Computed values

Task: estimate the HSE06 on r²SCAN+rVV10 geometries result for La/Sc co-doped Hf₀.₅Zr₀.₅O₂ (6.25/6.25 cat.%, antipolar o-phase, Pbca) with 3.12% of its O sites vacant for charge balance (stress-free, one quasi-random Hf14Zr14La2Sc2O62 cell) (remark: not checked against measurements; the polar phase is strongly distorted).
Answer: highest filled level relative to the polar Pca21 phase's (aligned at the anions) 0.02 eV and lowest empty level relative to the polar Pca21 phase's (aligned at the anions) -0.20 eV

Task: estimate the HSE06 on r²SCAN+rVV10 geometries result for the tetragonal polymorph of HfO₂ (P42/nmc) with 12.5% of its cation sites taken by In and 12.5% by Ta (stress-free, one quasi-random Hf24In4Ta4O64 cell) (remark: not checked against measurements; the tetragonal cell is distorted, and is tetragonal only on average).
Answer: highest filled level relative to the polar Pca21 phase's (aligned at the anions) 0.00 eV and lowest empty level relative to the polar Pca21 phase's (aligned at the anions) 0.00 eV

Q: What does HSE06 on r²SCAN+rVV10 geometries give for tetragonal (P42/nmc) Hf0.5Zr0.5O2 with Bi on 18.8% of the cation sites and compensating vacancies on 4.69% of the O sites (stress-free, one quasi-random Hf13Zr13Bi6O61 cell) (remark: not checked against measurements; the tetragonal cell is distorted, and is tetragonal only on average)?
A: The highest filled level relative to the polar Pca21 phase's (aligned at the anions) is -0.16 eV and the lowest empty level relative to the polar Pca21 phase's (aligned at the anions) is 0.56 eV.

Task: estimate the HSE06 on r²SCAN+rVV10 geometries result for Al/Ti co-doped Hf₀.₅Zr₀.₅O₂ (12.5/6.25 cat.%, antipolar o-phase, Pbca) with 3.12% of its O sites vacant for charge balance (stress-free, one quasi-random Hf13Zr13Al4Ti2O62 cell) (remark: not checked against measurements; a more distorted form of the stress-free polar phase is lower).
Answer: highest filled level relative to the polar Pca21 phase's (aligned at the anions) 0.00 eV and lowest empty level relative to the polar Pca21 phase's (aligned at the anions) -0.04 eV

Task: estimate the HSE06 on r²SCAN+rVV10 geometries result for tetragonal (P42/nmc) Hf₀.₅Zr₀.₅O₂ co-doped with La on 12.5% and Ge on 6.25% of the cation sites, with compensating vacancies on 3.12% of the O sites (stress-free, one quasi-random Hf13Zr13La4Ge2O62 cell) (remark: not checked against measurements; the tetragonal cell is distorted, and is tetragonal only on average).
Answer: highest filled level relative to the polar Pca21 phase's (aligned at the anions) 0.00 eV and lowest empty level relative to the polar Pca21 phase's (aligned at the anions) 0.11 eV

Task: estimate the HSE06 on r²SCAN+rVV10 geometries result for t-HfO₂:La (P42/nmc) with 18.8% La on the cation sublattice and 4.69% charge-compensating V_O on the O sublattice (stress-free, one quasi-random Hf26La6O61 cell) (remark: not checked against measurements; the polar phase is strongly distorted; the tetragonal cell is distorted, and is tetragonal only on average).
Answer: highest filled level relative to the polar Pca21 phase's (aligned at the anions) 0.06 eV and lowest empty level relative to the polar Pca21 phase's (aligned at the anions) 0.36 eV

Task: estimate the HSE06 on r²SCAN+rVV10 geometries result for non-polar orthorhombic (Pbcn) HfO2 with V on 12.5% of the cation sites and N on 6.25% of the anion sites (stress-free, one quasi-random Hf28V4O60N4 cell) (remark: not checked against measurements).
Answer: highest filled level relative to the polar Pca21 phase's (aligned at the anions) -0.15 eV and lowest empty level relative to the polar Pca21 phase's (aligned at the anions) -0.12 eV

Q: What does HSE06 on r²SCAN+rVV10 geometries give for the tetragonal polymorph of HfO₂ (P42/nmc) with 6.25% of its cation sites taken by Gd and 6.25% by Nb (stress-free, one quasi-random Hf28Gd2Nb2O64 cell) (remark: not checked against measurements; the tetragonal cell is distorted, and is tetragonal only on average; 4f levels left out)?
A: The highest filled level relative to the polar Pca21 phase's (aligned at the anions) is -0.08 eV and the lowest empty level relative to the polar Pca21 phase's (aligned at the anions) is 0.18 eV.

Q: What does HSE06 on r²SCAN+rVV10 geometries give for Ga/Sc co-doped Hf₀.₅Zr₀.₅O₂ (3.12/3.12 cat.%, antipolar o-phase, Pbca) with 1.56% of its O sites vacant for charge balance (stress-free, one quasi-random Hf15Zr15GaScO63 cell) (remark: not checked against measurements)?
A: The highest filled level relative to the polar Pca21 phase's (aligned at the anions) is -0.12 eV and the lowest empty level relative to the polar Pca21 phase's (aligned at the anions) is 0.10 eV.

Q: What does HSE06 on r²SCAN+rVV10 geometries give for antipolar orthorhombic (Pbca) ZrO2 with La on 6.25% of the cation sites, compensating vacancies on 1.56% of the O sites and uncompensated vacancies on 1.56% of the O sites (stress-free, one quasi-random Zr30La2O62 cell) (remark: not checked against measurements)?
A: The highest filled level relative to the polar Pca21 phase's (aligned at the anions) is 0.09 eV and the lowest empty level relative to the polar Pca21 phase's (aligned at the anions) is 0.10 eV.

Task: estimate the HSE06 on r²SCAN+rVV10 geometries result for indium and niobium co-doped Hf₀.₅Zr₀.₅O₂, monoclinic P21/c polymorph, 12.5% and 12.5% of cation sites respectively (stress-free, one quasi-random Hf12Zr12In4Nb4O64 cell) (remark: not checked against measurements).
Answer: highest filled level relative to the polar Pca21 phase's (aligned at the anions) 0.01 eV and lowest empty level relative to the polar Pca21 phase's (aligned at the anions) -0.17 eV

Task: estimate the HSE06 on r²SCAN+rVV10 geometries result for ZrO₂ in the monoclinic P21/c phase with Ce on 12.5% of cation sites, the dopants occupying adjacent cation planes in turn, planes perpendicular to the polar-phase b axis (stress-free, Zr28Ce4O64 cell) (remark: not checked against measurements).
Answer: highest filled level relative to the polar Pca21 phase's (aligned at the anions) -0.03 eV and lowest empty level relative to the polar Pca21 phase's (aligned at the anions) 0.04 eV

Task: estimate the HSE06 on r²SCAN+rVV10 geometries result for N-substituted t-phase ZrO₂ (space group P42/nmc), 6.25% of anion sites N, 3.12% of O sites vacant for charge compensation (stress-free, Zr32O58N4 cell) (remark: not checked against measurements; the polar phase is strongly distorted; a more distorted form of the stress-free polar phase is lower).
Answer: highest filled level relative to the polar Pca21 phase's (aligned at the anions) -0.18 eV and lowest empty level relative to the polar Pca21 phase's (aligned at the anions) 0.20 eV

Q: What does HSE06 on r²SCAN+rVV10 geometries give for ZrO₂ + 3.12 at.% Mn (cation basis), orthorhombic Pbca, antipolar, with 1.56% of O sites empty to balance the dopant charge (stress-free, one quasi-random Zr31MnO63 cell) (remark: not checked against measurements)?
A: The highest filled level relative to the polar Pca21 phase's (aligned at the anions) is -0.21 eV and the lowest empty level relative to the polar Pca21 phase's (aligned at the anions) is -0.01 eV.

Task: estimate the HSE06 on r²SCAN+rVV10 geometries result for Hf₀.₅Zr₀.₅O₂ + 6.25 at.% Mn (cation basis), orthorhombic Pbca, antipolar, with 3.12% of O sites empty to balance the dopant charge (stress-free, one quasi-random Hf15Zr15Mn2O62 cell) (remark: not checked against measurements).
Answer: highest filled level relative to the polar Pca21 phase's (aligned at the anions) -0.19 eV and lowest empty level relative to the polar Pca21 phase's (aligned at the anions) 0.00 eV

Task: estimate the HSE06 on r²SCAN+rVV10 geometries result for antipolar orthorhombic (Pbca) HfO₂ co-doped with 3.12 cat.% Lu and 3.12 cat.% Ta (stress-free, one quasi-random Hf30LuTaO64 cell) (remark: not checked against measurements).
Answer: highest filled level relative to the polar Pca21 phase's (aligned at the anions) -0.13 eV and lowest empty level relative to the polar Pca21 phase's (aligned at the anions) -0.06 eV